sigma-phase AlTa2, ε_biax = +1.2% in the (001) plane | EAM (force field) | E_strained − E_unstrained 4.345 meV atom⁻¹ | mean in-plane stress (negative in compression) 3.141 GPa
In3GaPAs3 (Cm), -1% biaxial strain in the (001) plane | BEEF-vdW | E_strained − E_unstrained 1.626 meV atom⁻¹ | mean in-plane stress (negative in compression) -0.927 GPa